DFT results

HSE06 gives Mn on Ga's site next to S on N's site in wurtzite GaN (P63mc) (charge +1, spin 2, about Cs symmetry) a spin population summed over all Ga atoms of 0.09 electrons, a spin population summed over all Mn atoms of 3.77 electrons, a spin population summed over all N atoms of 0.07 electrons and a spin population summed over all S atoms of 0.07 electrons.